Compound, Theory, Remark, Maximum zone-center phonon frequency (no LO-TO splitting) [1/cm]
WC-type WN, vdW-DF3-opt2, without LO-TO splitting, 478